First-principles data

the gas-phase dissociative ionization e⁻ + B(allyl)Me2 → B(allyl)Me + CH3⁺ + 2 e⁻; PBE0-D3(BJ)//ωB97X-D3(BJ) (remark: not checked against measurements); thermodynamic energy threshold E$_{thr}$ at 0 K 13.40 eV